Simulation summary

| Formula | Symmetry | System | Method | Remark | Result |
|---|---|---|---|---|---|
| HfZrO4 | Pc | Mg on Hf's site next to interstitial H, net spin 1 μB at charge +2 and 0 μB at charge +1, in a metastable form at charge +1 | HISS | such values missed their lab check | vertical emission energy if radiative (electron capture at charge +2) 3.88 eV |
| cubic indium oxide | - | C_O defect, spin magnetic moments of 1 and 0 μB in charge states +3 and +2, respectively | DFT-HSE06 | it has rearranged away from the named sites; a lower state was found; one charge is never the lowest (negative U); the host also self-traps holes; from an extrapolated curve; such barriers missed their lab check, and real ones can be far lower | Marcus capture barrier (hole capture at charge +2) 0.09 eV |
| gallium arsenide | - | (Te_As + V_Ga) complex, charge 0, spin 1, about C3v symmetry, nucleus: As with 3 Ga at 2.44 to 2.46 Å, with the most spin, mean of 3 alike | DD-PBE0 on HSE06 geometries | the ground state is unsure; probably depends on the cell's size; the isotropic part lacks core polarization | isotropic ⁷⁵As hyperfine coupling a 142 MHz; axial ⁷⁵As hyperfine coupling b (A∥ = a + 2b) 47.5 MHz |
| adsorbed W monomer on a pseudomorphic Ta double layer on Mo(110) | - | - | r2SCAN+rVV10 | not checked against measurements; the added element's arrangement is assumed | hopping diffusion barrier in the easiest direction 0.630 eV |